Computed values

compound	space group	functional	computed band gap [eV]
Li₂MnF₆ (lithium hexafluoromanganate(IV))	P-42₁m	PBE+U	0.00